First-principles data

gas-phase reaction Hf(CH3)2Cp2 + SiH3NHSiH3 → Hf(N(SiH3)2)(CH3)2Cp + CpH, second reactant: a molecular model of an imide bridge; surface modeled: silicon nitride by ωB97X-D3(BJ) => activation entropy at 298 K and 1 bar relative to the separated reactants on the singlet surface -208.4 J/(mol K), change in zero-point energy on going from the free reactants to the singlet transition state -7.0 kJ/mol
the gas-phase reaction SiCl3(CH2CH2CH3) + SiH(OSiH3)3 → SiHCl2(CH2CH2CH3) + SiCl(OSiH3)3, second reactant: a molecular model of a hydride; surface modeled: silica by ωB97X-D3(BJ) => activation entropy at 298 K and 1 bar relative to the separated reactants on the singlet surface -210.0 J/(mol K), change in zero-point energy on going from the free reactants to the singlet transition state 4.7 kJ/mol
gas-phase protolysis MoO2Cl2 + CH3CH(CH3)OH → MoO2(CH3CH(CH3)O)Cl + HCl by ωB97X-D3(BJ) => activation entropy at 298 K and 1 bar relative to the separated reactants on the singlet surface -177.7 J/(mol K), change in zero-point energy on going from the free reactants to the singlet transition state -10.4 kJ/mol
the gas-phase silylation WF6 + SiHCl3 → W(SiCl3)F5 + HF by ωB97X-D3(BJ) => activation entropy at 298 K and 1 bar relative to the separated reactants on the singlet surface -155.0 J/(mol K), change in zero-point energy on going from the free reactants to the singlet transition state -3.7 kJ/mol
gas-phase oxidative addition Ir(EtCp) + H2O → IrH(EtCp)(OH) by ωB97X-D3(BJ) => activation entropy at 298 K and 1 bar relative to the separated reactants on the singlet surface -167.1 J/(mol K), change in zero-point energy on going from the free reactants to the singlet transition state -1.4 kJ/mol
reaction of NbCl5 with CH3OH to form Nb(CH3O)Cl4 and HCl in the gas phase by ωB97X-D3(BJ) => activation entropy at 298 K and 1 bar relative to the separated reactants on the singlet surface -155.2 J/(mol K), change in zero-point energy on going from the free reactants to the singlet transition state -8.9 kJ/mol
gas-phase reaction HF + Si(OCH3)(OSiH3)3 → Si(OH)(OSiH3)3 + CH3F, second reactant: a molecular model of a methoxy group; surface modeled: silica by ωB97X-D3(BJ) => activation entropy at 298 K and 1 bar relative to the separated reactants on the singlet surface -151.9 J/(mol K), change in zero-point energy on going from the free reactants to the singlet transition state -2.7 kJ/mol
gas-phase reaction HfCpCl3 + SiH3OH → Hf(OSiH3)Cl3 + CpH, second reactant: a molecular model of a lone silanol, in its smallest model; surface modeled: silica by ωB97X-D3(BJ) => activation entropy at 298 K and 1 bar relative to the separated reactants on the singlet surface -177.7 J/(mol K), change in zero-point energy on going from the free reactants to the singlet transition state -10.1 kJ/mol
gas-phase silylation SiHCl3 + SiHCl3 → SiHCl2SiCl3 + HCl by ωB97X-D3(BJ) => activation entropy at 298 K and 1 bar relative to the separated reactants on the singlet surface -158.1 J/(mol K), change in zero-point energy on going from the free reactants to the singlet transition state -6.3 kJ/mol
reaction of BCl3 with CH3OH to form BCl2OCH3 and HCl in the gas phase by ωB97X-D3(BJ) => activation entropy at 298 K and 1 bar relative to the separated reactants on the singlet surface -154.8 J/(mol K), change in zero-point energy on going from the free reactants to the singlet transition state -5.5 kJ/mol
gas-phase reaction CH3CH2OH + Si(NH2)(OSiH3)3 → NH3 + Si(OSiH3)3(OCH2CH3), second reactant: a molecular model of an amino group on oxide; surface modeled: silicon oxynitride by ωB97X-D3(BJ) => activation entropy at 298 K and 1 bar relative to the separated reactants on the singlet surface -219.8 J/(mol K), change in zero-point energy on going from the free reactants to the singlet transition state 2.0 kJ/mol
the gas-phase reaction MoCl5 + Si(OH)(NH2)3 → Mo(OSi(NH2)3)Cl4 + HCl, second reactant: a molecular model of a silanol on nitride; surface modeled: silicon nitride by ωB97X-D3(BJ) => entropy of activation at 298 K and 1 bar (doublet pathway, from separated reactants) -185.8 J/(mol K), ΔE_ZPE (doublet TS minus separated reactants) -11.8 kJ/mol
gas-phase reaction HfI4 + Si(NH2)3 → HfI3 + SiI(NH2)3, second reactant: a molecular model of a K centre, which is a threefold Si with an unpaired electron; surface modeled: silicon nitride by ωB97X-D3(BJ) (remark: another of the model's groups binds in the highest saddle, which may lie too low) => entropy of activation at 298 K and 1 bar (doublet pathway, from separated reactants) -192.1 J/(mol K), ΔE_ZPE (doublet TS minus separated reactants) 10.2 kJ/mol
gas-phase abstraction TiCpCl3 + H → TiCpCl2 + HCl by ωB97X-D3(BJ) => entropy of activation at 298 K and 1 bar (doublet pathway, from separated reactants) -96.7 J/(mol K), ΔE_ZPE (doublet TS minus separated reactants) 2.2 kJ/mol
the gas-phase ligand exchange TiF4 + SiH2Cl2 → TiClF3 + SiH2ClF by ωB97X-D3(BJ) => activation entropy at 298 K and 1 bar relative to the separated reactants on the singlet surface -157.9 J/(mol K), change in zero-point energy on going from the free reactants to the singlet transition state 3.9 kJ/mol
oxidative addition IrCl(CO)2(g) + H2O(g) → IrH(OH)Cl(CO)2(g) by ωB97X-D3(BJ) => activation entropy at 298 K and 1 bar relative to the separated reactants on the singlet surface -160.2 J/(mol K), change in zero-point energy on going from the free reactants to the singlet transition state 0.1 kJ/mol
gas-phase reaction WF6 + Si(OH)(CH3)(OSiH3)2 → W(OSi(CH3)(OSiH3)2)F5 + HF, second reactant: a molecular model of a silanol beside a methyl; surface modeled: a low-k organosilicate by ωB97X-D3(BJ) => activation entropy at 298 K and 1 bar relative to the separated reactants on the singlet surface -196.7 J/(mol K), change in zero-point energy on going from the free reactants to the singlet transition state 0.2 kJ/mol
gas-phase reaction TiCl4 + C6H5OH → Ti(OC6H5)Cl3 + HCl, second reactant: a molecular model of a phenolic hydroxyl; surface modeled: an oxidised carbon mask, or a resist by ωB97X-D3(BJ) => activation entropy at 298 K and 1 bar relative to the separated reactants on the singlet surface -160.9 J/(mol K), change in zero-point energy on going from the free reactants to the singlet transition state -12.3 kJ/mol
gas-phase reaction HfCl4 + Si(OH)2(OSiH3)2 → Hf(OSi(OH)(OSiH3)2)Cl3 + HCl, second reactant: a molecular model of a geminal silanol; surface modeled: silica by ωB97X-D3(BJ) (remark: another of the model's groups binds in the highest saddle, which may lie too low) => activation entropy at 298 K and 1 bar relative to the separated reactants on the singlet surface -205.7 J/(mol K), change in zero-point energy on going from the free reactants to the singlet transition state -5.6 kJ/mol
oxidative addition CuCl(g) + NH3(g) → CuH(NH2)Cl(g) by ωB97X-D3(BJ) => entropy of activation along the spin-triplet route from free reactants at 298 K (1 bar standard state) -115.4 J/(mol K), ΔZPE‡ relative to separated reactants (triplet path) -13.7 kJ/mol
the gas-phase protolysis Al(C2H5)3 + CH3OH → Al(C2H5)2(CH3O) + C2H6 by ωB97X-D3(BJ) => activation entropy at 298 K and 1 bar relative to the separated reactants on the singlet surface -169.9 J/(mol K), change in zero-point energy on going from the free reactants to the singlet transition state -1.4 kJ/mol
gas-phase reaction CH3CH2SH + Si(OH)3(Si(OH)3) → SiH(OH)3 + Si(OH)3(SCH2CH3), second reactant: a molecular model of an oxygen vacancy, which is an Si-Si bond; surface modeled: silica by ωB97X-D3(BJ) => activation entropy at 298 K and 1 bar relative to the separated reactants on the singlet surface -187.2 J/(mol K), change in zero-point energy on going from the free reactants to the singlet transition state 4.2 kJ/mol
abstraction reaction SiH2Cl2 + CH3 → SiH2Cl + CH3Cl in the gas phase by ωB97X-D3(BJ) => entropy of activation at 298 K and 1 bar (doublet pathway, from separated reactants) -102.4 J/(mol K), ΔE_ZPE (doublet TS minus separated reactants) 9.6 kJ/mol
the gas-phase reaction Mo(N(CH3)2)4 + cyclo[CH2SiH2CH2SiH2] → Mo(CH2SiH2CH2SiH2N(CH3)2)(N(CH3)2)3, second reactant: a molecular model of a carbosilane ring of two Si; surface modeled: a low-k organosilicate by ωB97X-D3(BJ) (remark: another of the model's groups binds in the highest saddle, which may lie too low) => activation entropy at 298 K and 1 bar relative to the separated reactants on the singlet surface -221.8 J/(mol K), change in zero-point energy on going from the free reactants to the singlet transition state 14.8 kJ/mol